When a-AlN (108-atom supercells, 5 samples) is calculated with PBE0-D3(BJ) on r²SCAN+rVV10 geometries (remark: a learned potential made the glass), the calculated E$_g$ at Γ (median, tail states counted) is 4.21 eV.